Simulation summary

According to DD-PBE0 on HSE06 geometries, a pair made of Nb replacing Hf and Lu replacing Hf in m-hafnia (charge +1, spin 1/2, about C1 symmetry, nucleus: Nb with 7 O at 1.89 to 2.25 Å, part of the defect, 3.7 Å from the atom with the most spin) (remark: transition-metal guests' couplings missed their lab check) has a ⁹³Nb isotropic hyperfine coupling constant of -2.03 MHz and a dipolar ⁹³Nb hyperfine coupling T (A∥ = A_iso + 2T) of 0.35 MHz.
According to PBEsol on HSE06 geometries, a pair made of Sr replacing Zr and Nb replacing Zr in m-zirconium dioxide (charge 0, spin 1/2, about C1 symmetry, nucleus: Nb with 7 O at 1.83 to 2.30 Å, part of the defect, 3.92 Å from the atom with the most spin) (remark: transition-metal guests' couplings missed their lab check; this charge is never the stable one) has a ⁹³Nb isotropic hyperfine coupling constant of -0.59 MHz and a dipolar ⁹³Nb hyperfine coupling T (A∥ = A_iso + 2T) of 0.20 MHz.